DFT results

compound; space group; method; remark; result; experiment
W5RuNi2 intermetallic; #115; PET-OMat-S (machine-learned potential); -; "shear modulus (Hill average) 104.5 GPa; Young's modulus (Hill average) 278.2 GPa; elastic constant C11 535.7 GPa; elastic constant C12 129.8 GPa; elastic constant C13 153.7 GPa; elastic constant C33 520.2 GPa"; -
MgCd2ZnSe4; P1; PET-OMAD-S+D3(BJ) (machine-learned potential); -; "shear modulus (Hill average) 15.75 GPa; Young's modulus (Hill average) 43.20 GPa; Poisson's ratio (Hill average) 0.372; longitudinal speed of sound in a polycrystal 3.858 km/s; transverse speed of sound in a polycrystal 1.743 km/s; elastic Debye temperature 199.5 K"; -
xenon; #225; rVV10; -; "shear modulus (Hill average) 3.07 GPa; Young's modulus (Hill average) 7.85 GPa; elastic constant C11 8.24 GPa; elastic constant C12 4.83 GPa; elastic constant C44 4.54 GPa"; -
Co6Al2BC; #166; PET-OMat-S (machine-learned potential); -; "shear modulus (Hill average) 117.6 GPa; Young's modulus (Hill average) 297.8 GPa; elastic constant C11 360.7 GPa; elastic constant C12 124.3 GPa; elastic constant C13 153.5 GPa; elastic constant C33 328.5 GPa"; -
La3GdIn4 intermetallic; #123; PET-OMat-S (machine-learned potential); -; "shear modulus (Hill average) 15.00 GPa; Young's modulus (Hill average) 40.75 GPa; elastic constant C11 51.48 GPa; elastic constant C12 45.18 GPa; elastic constant C13 46.05 GPa; elastic constant C33 53.15 GPa"; -
magnesium chromium gallium oxide (MgCrGaO4); #74; MACE-MPA-0 (machine-learned potential); not the ground state; "shear modulus (Hill average) 84.99 GPa; Young's modulus (Hill average) 219.7 GPa; Poisson's ratio (Hill average) 0.293; longitudinal speed of sound in a polycrystal 7.830 km/s; transverse speed of sound in a polycrystal 4.239 km/s; elastic Debye temperature 642.5 K"; -
CaTiIrAl intermetallic; #216; N12; -; "shear modulus (Hill average) 51.79 GPa; Young's modulus (Hill average) 136.6 GPa; elastic constant C11 192.3 GPa; elastic constant C12 92.18 GPa; elastic constant C44 53.00 GPa"; -
MgMnRhPt; F-43m; MACE-MPA-0 (machine-learned potential); -; "shear modulus (Hill average) 50.88 GPa; Young's modulus (Hill average) 137.6 GPa; elastic constant C11 179.7 GPa; elastic constant C12 143.2 GPa; elastic constant C44 98.02 GPa; Poisson's ratio (Hill average) 0.352"; -
Cd6TeS5; #157; r²SCAN; -; "shear modulus (Hill average) 16.22 GPa; Young's modulus (Hill average) 44.41 GPa; elastic constant C11 79.25 GPa; elastic constant C12 47.91 GPa; elastic constant C13 41.46 GPa"; -
magnesium lithium tin sulfide (MgLi2SnS4); #121; PET-OMAD-S (machine-learned potential); -; "shear modulus (Hill average) 16.35 GPa; Young's modulus (Hill average) 43.13 GPa; elastic constant C11 56.20 GPa; elastic constant C12 38.79 GPa; elastic constant C13 30.52 GPa; elastic constant C33 48.54 GPa"; -
zinc metasilicate; #161; GGA-PBEsol; -; "shear modulus (Hill average) 146.0 GPa; Young's modulus (Hill average) 366.5 GPa; elastic constant C11 512.4 GPa; elastic constant C12 191.6 GPa; elastic constant C13 124.4 GPa; elastic constant C33 381.9 GPa"; -
Sr2NiO2ClI; #107; PET-OMat-S (machine-learned potential); doubtful: it relaxed to a cell whose proportions differ from the given one's by over 8%; "shear modulus (Hill average) 16.88 GPa; Young's modulus (Hill average) 42.79 GPa; elastic constant C11 103.0 GPa; elastic constant C12 47.87 GPa; elastic constant C13 12.39 GPa; elastic constant C33 21.11 GPa"; -
Pb2Hg2STe3; #12; MACE-MPA-0 (machine-learned potential); -; "shear modulus (Hill average) 11.56 GPa; Young's modulus (Hill average) 28.41 GPa; Poisson's ratio (Hill average) 0.229; longitudinal speed of sound in a polycrystal 2.042 km/s; transverse speed of sound in a polycrystal 1.211 km/s; elastic Debye temperature 125.2 K"; -
V3Fe intermetallic; #223; PET-OMat-S (machine-learned potential); -; "shear modulus (Hill average) 89.61 GPa; Young's modulus (Hill average) 236.3 GPa; elastic constant C11 389.2 GPa; elastic constant C12 130.6 GPa; elastic constant C44 69.84 GPa; Poisson's ratio (Hill average) 0.318"; -
MgCdHg2Te4; Pmm2; GGA-PBEsol; -; "shear modulus (Hill average) 13.22 GPa; Young's modulus (Hill average) 35.75 GPa; Poisson's ratio (Hill average) 0.352; longitudinal speed of sound in a polycrystal 3.013 km/s; transverse speed of sound in a polycrystal 1.442 km/s"; -
Ag2CuAsO4; #1; MACE-MPA-0 (machine-learned potential); -; "shear modulus (Hill average) 16.04 GPa; Young's modulus (Hill average) 44.04 GPa; Poisson's ratio (Hill average) 0.373; longitudinal speed of sound in a polycrystal 3.616 km/s; transverse speed of sound in a polycrystal 1.629 km/s; elastic Debye temperature 225.1 K"; -
Co5Ni4 intermetallic; #139; EAM (force field); -; "shear modulus (Hill average) 77.46 GPa; Young's modulus (Hill average) 204.1 GPa; elastic constant C11 299.3 GPa; elastic constant C12 122.8 GPa; elastic constant C13 138.1 GPa; elastic constant C33 283.7 GPa"; -
Co5Cu2; Immm; EAM (force field); -; "shear modulus (Hill average) 62.14 GPa; Young's modulus (Hill average) 165.4 GPa; Poisson's ratio (Hill average) 0.331; longitudinal speed of sound in a polycrystal 5.276 km/s; transverse speed of sound in a polycrystal 2.651 km/s; elastic Debye temperature 394.3 K"; -
yttrium sulfide; #164; SevenNet-0 (machine-learned potential); -; "shear modulus (Hill average) 17.97 GPa; Young's modulus (Hill average) 49.45 GPa; elastic constant C11 104.3 GPa; elastic constant C12 66.85 GPa; elastic constant C13 63.69 GPa; elastic constant C33 60.63 GPa"; -
CuTiNS; #166; PET-OMat-S (machine-learned potential); -; "shear modulus (Hill average) 32.66 GPa; Young's modulus (Hill average) 90.17 GPa; elastic constant C11 169.9 GPa; elastic constant C12 120.2 GPa; elastic constant C13 92.74 GPa; elastic constant C33 181.5 GPa"; -
lanthanum molybdenum oxide (LaMoO4); #15; MACE-MPA-0 (machine-learned potential); -; "shear modulus (Hill average) 39.16 GPa; Young's modulus (Hill average) 105.5 GPa; Poisson's ratio (Hill average) 0.347; longitudinal speed of sound in a polycrystal 5.363 km/s; transverse speed of sound in a polycrystal 2.593 km/s; elastic Debye temperature 358.3 K"; -
Nb3V2W3 intermetallic; #71; PET-MAD-S 1.6 (machine-learned potential); -; "shear modulus (Hill average) 56.78 GPa; Young's modulus (Hill average) 152.6 GPa; Poisson's ratio (Hill average) 0.344; longitudinal speed of sound in a polycrystal 4.479 km/s; transverse speed of sound in a polycrystal 2.185 km/s; elastic Debye temperature 288.4 K"; -
Hg2STe; #26; PET-OMat-S (machine-learned potential); -; "shear modulus (Hill average) 11.95 GPa; Young's modulus (Hill average) 32.68 GPa; Poisson's ratio (Hill average) 0.367; longitudinal speed of sound in a polycrystal 2.786 km/s; transverse speed of sound in a polycrystal 1.276 km/s; elastic Debye temperature 135.2 K"; -
Rb2ScSbTe4; #10; r²SCAN; -; "shear modulus (Hill average) 18.35 GPa; Young's modulus (Hill average) 45.84 GPa; Poisson's ratio (Hill average) 0.249; longitudinal speed of sound in a polycrystal 3.357 km/s; transverse speed of sound in a polycrystal 1.940 km/s"; -
CeOI2; R3m; SevenNet-l3i5+D3(BJ) (machine-learned potential); -; "shear modulus (Hill average) 12.25 GPa; Young's modulus (Hill average) 33.09 GPa; elastic constant C11 109.6 GPa; elastic constant C12 62.17 GPa; elastic constant C13 11.62 GPa; elastic constant C33 31.36 GPa"; -
cobalt nickel telluride (Co5NiTe8); #216; MACE-MPA-0 (machine-learned potential); -; "shear modulus (Hill average) 39.47 GPa; Young's modulus (Hill average) 103.2 GPa; elastic constant C11 151.8 GPa; elastic constant C12 57.93 GPa; elastic constant C44 35.14 GPa; Poisson's ratio (Hill average) 0.307"; -
Ti2Mg5 intermetallic; #166; EAM (force field); -; "shear modulus (Hill average) 20.90 GPa; Young's modulus (Hill average) 55.30 GPa; elastic constant C11 95.30 GPa; elastic constant C12 42.07 GPa; elastic constant C13 26.28 GPa; elastic constant C33 90.51 GPa"; -
Ti3Cu5Al2 intermetallic; #123; SevenNet-0 (machine-learned potential); -; "shear modulus (Hill average) 17.95 GPa; Young's modulus (Hill average) 51.29 GPa; elastic constant C11 123.6 GPa; elastic constant C12 118.2 GPa; elastic constant C13 115.2 GPa; elastic constant C33 138.5 GPa"; -
wurtzite mercury telluride; -; r2SCAN+rVV10; -; "shear modulus (Hill average) 12.58 GPa; Young's modulus (Hill average) 34.35 GPa; elastic constant C11 59.80 GPa; elastic constant C12 37.04 GPa; elastic constant C13 28.41 GPa; elastic constant C33 73.81 GPa"; HgTe (F-43m): shear modulus 14.6 GPa (290 K, Hill average from single-crystal stiffnesses), Young's modulus 39.4 GPa (290 K, Hill average from single-crystal stiffnesses)
lithium chromium telluride (LiCrTe2); #164; PET-OMat-S (machine-learned potential); -; "shear modulus (Hill average) 34.58 GPa; Young's modulus (Hill average) 81.62 GPa; elastic constant C11 85.93 GPa; elastic constant C12 21.97 GPa; elastic constant C13 18.72 GPa; elastic constant C33 92.29 GPa"; -
TiNi4; R-3m; PET-OMat-S (machine-learned potential); -; "shear modulus (Hill average) 50.83 GPa; Young's modulus (Hill average) 138.4 GPa; elastic constant C11 250.2 GPa; elastic constant C12 124.4 GPa; elastic constant C13 105.8 GPa; elastic constant C33 335.6 GPa"; -
WPd3 intermetallic; #221; PET-OMat-S (machine-learned potential); -; "shear modulus (Hill average) 85.68 GPa; Young's modulus (Hill average) 230.0 GPa; elastic constant C11 325.1 GPa; elastic constant C12 202.0 GPa; elastic constant C44 106.9 GPa; highest zone-centre vibration of the computed cell 201.6 cm⁻¹"; -